Computed values

According to HSE06, an Ag-for-Pd substitution (Ag_Pd) (next to 6 Au, 2 Cr and 4 Pd) in monoclinic CrPd3Au2 [P2/m, monoclinic] (1 in 12) has an average DOS within approximately ±0.4 eV of the Fermi level of 0.318 states/eV per atom, a total spin moment ms of the cell of 0.000 μ_B and a max. atomic spin moment ms of 3.873 μ_B.